Computed values

[LAK on r2SCAN geometries] amorphous oxide with a metal composition of In:Ga:Zn = 3:1:1, O atom (bonded to 4 In; 3.14 Å from the defect) at an O vacancy holding two H (charge +2; as one H on metal and a hydroxyl; the missing O was bonded to 3 In; nearest metals In at 1.8 Å, In at 2.5 Å, In at 2.7 Å, Zn at 3.3 Å and In at 3.5 Å) (remark: such values missed their lab check; a learned potential made the glass): ¹⁷O NMR quadrupolar coupling parameter C_Q = 0.92 MHz
[HSE06 on r2SCAN geometries] reduced-density amorphous InGaZnO₄ (ρ = 4.75 g cm⁻³), O atom (bonded to 1 In and 2 Ga at 1.84 to 2.08 Å), defect-free, quenched sample 6 (remark: such values missed their lab check; a learned potential made the glass): ¹⁷O NMR quadrupolar coupling parameter C_Q = 5.93 MHz
[LAK on r2SCAN geometries] amorphous In-Ga-Zn oxide (In:Ga:Zn = 4:1:1), O atom (bonded to 4 In; 3.24 Å from the defect) at interstitial H (charge +1; as a hydroxyl; nearest metals Ga at 2.5 Å, In at 2.5 Å, In at 2.5 Å, Zn at 2.7 Å and In at 3.3 Å) (remark: such values missed their lab check; a learned potential made the glass): ¹⁷O NMR quadrupolar coupling parameter C_Q = 2.27 MHz
[r2SCAN with semicore states] amorphous oxide with a metal composition of In:Ga:Zn = 2:1:1, O atom (bonded to 2 In and 2 Ga at 1.92 to 2.19 Å), defect-free, quenched sample 2 (remark: such values missed their lab check; a learned potential made the glass): ¹⁷O NMR quadrupolar coupling parameter C_Q = -2.52 MHz
[LAK on r2SCAN geometries] amorphous oxide with a metal composition of In:Ga:Zn = 5:1:6, O atom (bonded to 2 In, 1 Ga and 1 Zn; to 1 In, 1 Ga and 1 Zn without the defect; 2.73 Å from the defect) at an O vacancy holding one H (charge -1; as H on metal; the missing O was bonded to 1 In, 1 Ga and 2 Zn; nearest metals Zn at 2.0 Å, In at 2.1 Å, Zn at 2.3 Å, Ga at 2.4 Å and Zn at 2.9 Å) (remark: such values missed their lab check; a learned potential made the glass; it may ionize in a larger cell; metals trap two of the electrons, and in HSE06 such forms are almost never as stable as charge +1): ¹⁷O NMR quadrupolar coupling parameter C_Q = 3.58 MHz
[LAK on r2SCAN geometries] amorphous oxide with a metal composition of In:Ga:Zn = 1:3:2, O atom (bonded to 1 Ga and 2 Zn at 1.79 to 1.92 Å), defect-free, quenched sample 3 (remark: such values missed their lab check; a learned potential made the glass): ¹⁷O NMR quadrupolar coupling parameter C_Q = 4.14 MHz
[r2SCAN] amorphous oxide with a metal composition of In:Ga:Zn = 1:4:1, O atom (bonded to 1 In and 2 Ga; 2.72 Å from the defect) at an O vacancy (charge 0; the missing O was bonded to 1 In and 2 Ga; nearest metals In at 1.1 Å, Ga at 1.5 Å, Ga at 3.2 Å, Ga at 3.3 Å and Ga at 3.4 Å) (remark: such values missed their lab check; a learned potential made the glass; includes a lasting rearrangement of the glass): ¹⁷O NMR quadrupolar coupling parameter C_Q = 5.84 MHz, electric field gradient asymmetry parameter = 0.45
[HSE06 on r2SCAN geometries] amorphous indium zinc oxide with an atomic In:Zn ratio of 5:1, O atom (bonded to 4 In at 2.11 to 2.26 Å), defect-free, quenched sample 2 (remark: such values missed their lab check; a learned potential made the glass; the sign means little, as η is near 1): ¹⁷O NMR quadrupolar coupling parameter C_Q = -2.45 MHz
[HSE06 on r2SCAN geometries] amorphous In-Ga-Zn oxide (In:Ga:Zn = 10:1:1), O atom (bonded to 4 In; 3.92 Å from the defect) at interstitial H (charge -1; as a hydroxyl; nearest metals In at 2.4 Å, In at 2.5 Å, In at 2.6 Å, In at 2.7 Å and In at 2.9 Å) (remark: such values missed their lab check; a learned potential made the glass; the structure isn't a minimum in HSE06; it may ionize in a larger cell; metals trap two of the electrons, and in HSE06 such forms are almost never as stable as charge +1; includes a lasting rearrangement of the glass): ¹⁷O NMR quadrupolar coupling parameter C_Q = 1.21 MHz
[LAK on r2SCAN geometries] amorphous oxide with a metal composition of In:Ga:Zn = 1:1:2, O atom (bonded to 2 In, 1 Ga and 1 Zn; 2.32 Å from the defect) at interstitial H (charge -1; as a hydroxyl; nearest metals Ga at 2.3 Å, Zn at 2.4 Å, Zn at 2.5 Å, Zn at 2.5 Å and In at 3.1 Å) (remark: such values missed their lab check; a learned potential made the glass; it may ionize in a larger cell; metals trap two of the electrons, and in HSE06 such forms are almost never as stable as charge +1): ¹⁷O NMR quadrupolar coupling parameter C_Q = -3.42 MHz
[LAK on r2SCAN geometries] amorphous oxide with a metal composition of In:Ga:Zn = 2:1:2, O atom (bonded to 3 In and 1 Ga; 3.74 Å from the defect) at an O vacancy (charge +2; the missing O was bonded to 2 In and 1 Zn; nearest metals In at 2.3 Å, In at 2.4 Å, Zn at 2.8 Å, In at 2.8 Å and In at 3.1 Å) (remark: such values missed their lab check; a learned potential made the glass): ¹⁷O NMR quadrupolar coupling parameter C_Q = -2.28 MHz
[LAK on r2SCAN geometries] amorphous oxide with a metal composition of In:Ga:Zn = 1:1:4, O atom (bonded to 1 In, 1 Ga and 2 Zn; 3.22 Å from the defect) at interstitial H (charge -1; as H on metal; nearest metals Zn at 1.7 Å, In at 1.8 Å, Zn at 2.6 Å, Ga at 3.2 Å and Zn at 3.2 Å) (remark: such values missed their lab check; a learned potential made the glass; usually not the lowest form at this charge): ¹⁷O NMR quadrupolar coupling parameter C_Q = -2.92 MHz